Calculated properties

The reaction [C4H11NSi]H* + RuO4 → [C4H11NSi]ORuO2(OH)* at a full inhibitor layer of bis(dimethylamino)dimethylsilane (bound by SiMe2(NMe2)2 + H* → SiC4H12N* + C2H7N; 0.7 per nm²) on methylated amorphous SiO2 as a model for SiOCH, with 2.8 Si–CH3 nm⁻² and 1.4 OH nm⁻² (1.45 nm² cell, gas at 10 Pa) was studied in transition-state theory on optB88-vdW//r2SCAN+rVV10 (remark: not checked against measurements; one patch of a glass that a learned potential made; the slab may have a lower form; with estimated vibrations), where its Arrhenius activation energy at 250 °C, relative to the adsorbed state equals 0.20 eV, its log10 of the forward rate constant from the adsorbed state (s⁻¹) at 250 °C equals 10.5, its log k_b (base 10, backward reaction, s⁻¹) at 250 °C equals 5.4 and its log10 of the gross forward rate per site in s⁻¹ at 250 °C, not corrected for the reverse reaction equals 3.9.